Simulation summary

a-Si₃N₄ with 4.3 NH₂ sites and 4.3 NH sites per nm² of surface, surface N atom (bonded to 3 Si; 3.6 Å below the adsorbate-free surface's top heavy atom) beside intact adsorbed Sn(NMe2)4, adsorbate coverage of 0.86 per nm²
functional: PBEsol ΔSCF on r2SCAN+rVV10 geometries
remark: its lab check passed, but had no case like this; one small patch, and a learned potential made the glass; the surface is metastable, as it has a lower form; partly dissociated, with a bond stretched by over 18%; a bond of the surface opens
N 1s core-level binding energy (CLBE, from the surface's pre-adsorption vacuum level, aligned to one measured peak): 401.34 eV
ΔE_B(N 1s) relative to the substrate line: 0.18 eV